Simulation summary

With PBE+D3(BJ), we obtain for TiReS4 (space group P-3m1) (remark: doubtful) a density of states within about 0.4 eV of the Fermi level of 0.521 states/eV per atom and a spin polarisation near the Fermi level of 12.37 %. Calculations on ordered Hg0.5Zn1.5SnO3 (space group Pmm2) (at a pressure of 6 GPa) with PBE+D3(BJ) (remark: doubtful) yield a density of states within about 0.4 eV of the Fermi level of 0.094 states/eV per atom. With MS2, we obtain for CoNiAl2 (space group Imm2) a density of states within about 0.4 eV of the Fermi level of 0.291 states/eV per atom, a spin polarisation near the Fermi level of 18.85 % and a largest spin moment on one atom of 1.026 μB. With DFT (r2SCAN), we obtain for PdSe (space group P42/m) (-2.4% uniaxial strain along [110]) a density of states within about 0.4 eV of the Fermi level of 0.151 states/eV per atom.